{"compound": "GeSi5N8", "space_group": "I-4", "method": "LDA", "remark": "doubtful", "harmonic mean of the directional hole effective masses [m₀]": 1.298}
{"compound": "O6SnSr2Zr", "space_group": "C2/m, No. 12", "method": "LDA", "remark": "doubtful", "harmonic mean of the directional hole effective masses [m₀]": 2.117}
{"compound": "GaS", "system": "isolated sheet", "method": "PBE", "remark": "doubtful", "harmonic mean of the directional hole effective masses [m₀]": 1.101}
{"compound": "cubic BaZrO3", "space_group": "Pm-3m", "system": "+1.2% uniaxial strain along [111]", "method": "revPBE", "harmonic mean of the directional hole effective masses [m₀]": 1.274, "energy difference ΔE with respect to the unstrained lattice [meV atom⁻¹]": 1.340, "σ_uniaxial (tensile > 0) [GPa]": 2.522}
{"compound": "Cu2GaInO4", "space_group": "P-3m1, No. 164", "system": "under uniaxial strain of -2% in the [0001] direction", "method": "PBEsol", "remark": "doubtful", "harmonic mean of the directional hole effective masses [m₀]": 2.616}
{"compound": "CdGa4O8Zn", "space_group": "F-43m, No. 216", "method": "LDA", "remark": "doubtful", "harmonic mean of the directional hole effective masses [m₀]": 1.927}
{"compound": "C2NbSb", "system": "isolated sheet, in-plane uniaxial ε = -1.2%, ⊥ shortest lattice translation", "method": "PBE+SOC", "harmonic mean of the directional hole effective masses [m₀]": 0.634}
{"compound": "ordered In0.5Al0.5N", "space_group": "Cm, No. 8", "method": "PBEsol", "harmonic mean of the directional hole effective masses [m₀]": 0.470}
{"compound": "Sr2ZrHfO6", "space_group": "P4/mmm", "method": "revPBE", "remark": "doubtful", "harmonic mean of the directional hole effective masses [m₀]": 1.262}
{"compound": "GeN4SiZr", "space_group": "I212121, No. 24", "method": "PBEsol", "harmonic mean of the directional hole effective masses [m₀]": 0.940}
{"compound": "Cd3SSe5Sn3", "space_group": "P3m1, No. 156", "method": "LAK", "harmonic mean of the directional hole effective masses [m₀]": 0.983}
{"compound": "ordered Sc0.8In0.2N", "space_group": "Immm, No. 71", "method": "r2SCAN", "harmonic mean of the directional hole effective masses [m₀]": 0.482}